r2SCAN meta-GGA gives a Ga atom (bonded to 4 O; 3.60 Å from the defect) at an O vacancy holding one H (charge -1; as H on metal; the missing O was bonded to 2 Ga and 1 Zn; nearest metals Zn at 1.4 Å, Ga at 1.4 Å, Ga at 2.0 Å, Zn at 3.4 Å and Zn at 3.7 Å) in amorphous InGaZnO4 (cooled at 3 K/ps) (remark: such values missed their lab check; a learned potential made the glass; it may ionize in a larger cell; metals trap two of the electrons, and in HSE06 such forms are almost never as stable as charge +1) a NQCC C_Q for Ga-71 of 30.2 MHz and a quadrupole asymmetry parameter η of 0.30.
r²SCAN + transition-state theory with a kT/h prefactor gives an As dangling bond (backed by one Al, one Ga and one In) near the interface of Al2O3 on As-terminated In0.5Ga0.5As(001) (1.1 Å into the In0.5Ga0.5As from interface 1, the upper As-terminated (001) face of In0.5Ga0.5As against Al2O3, total charge +1, reaction: As-H → bare As + H in a nearby bond) (remark: one path at one site in one model; the bonds that change differ from those named; may include a change elsewhere in the stack; not checked against measurements) a decadic logarithm of the ZPVE-corrected rate constant of the reverse reaction in s⁻¹ at 125 °C of 6.6 and a decadic logarithm of the ZPVE-corrected rate constant of the reverse reaction in s⁻¹ at 400 °C of 9.4.
DD-PBE0 on HSE06 geometries predicts that the fluorine-carbon pair (F_O–C_Si) in α-quartz SiO2 (charge 0, spin 1/2, about C1 symmetry, nucleus: O with 1 C at 1.36 Å and 1 Si at 1.64 Å, 1.36 Å from the atom with the most spin) has an a_iso(¹⁷O) of -14.7 MHz, a ¹⁷O anisotropic HFCC A_aniso (A∥ = A_iso + 2A_aniso) of -17.1 MHz, a ¹⁷O quadrupolar coupling constant C_Q of -9.43 MHz and a Voronoi spin population of the atom of 0.086 electrons.
r2SCAN meta-GGA predicts that a rhenium-for-silicon substitution in β-Si3N4 (spin-polarized, total moment 0 μB at charge state -1 and 1 μB at charge state -2, not the lowest-energy structure but a metastable one at charge state -1) (remark: one charge is never the lowest (negative U); such barriers missed their lab check, and real ones can be far lower) has a height of the crossing point above the initial-state minimum in the configuration coordinate diagram, electron capture at q = -1 of 2.25 eV, a nonradiative electron capture barrier in the Marcus approximation, charge state -1 before capture of 1.25 eV, a height of the crossing point above the initial-state minimum in the configuration coordinate diagram, hole capture at q = -2 of 0.61 eV and a Marcus-theory energy barrier to hole capture, initial charge -2 of 0.47 eV.